DFT results

At the DFT-r2SCAN level, Sr2Rh4PdSb3 (space group P-4m2) shows a bulk modulus B0 of 109 GPa.
At the DFT-HSE06 level, triclinic C11H8CdClN3S (space group P-1, #2) shows a theoretical VBM–CBM gap of 3.6 eV.
At the DFT-r2SCAN level, rhombohedral Ca2Ni3Ge (space group R-3m, #166) shows a real relative permittivity (n² − k²) at 633 nm of -7.7 and an ε″(633 nm) of 9.9.
At the DFT-r2SCAN level, orthorhombic LaRh2Ge (space group Cmcm, #63) shows a L* of 77, a CIELAB a* (+ red, − green) of -1, a CIELAB yellow-blue coordinate b* of 1 and a CIELAB chroma of 1.